Simulation summary

perovskite SrTiO3 with 1 Nd for Sr and 1 Al for Ti in 8 formula units, one quasi-random cell, stress-free by HSE06 on r2SCAN+rVV10 geometries (remark: not checked against measurements; the frozen 4f shell biases this method) -> E_form from 0.875 perovskite-type SrTiO₃ and 0.125 perovskite-type NdAlO₃ 48.4 meV per formula unit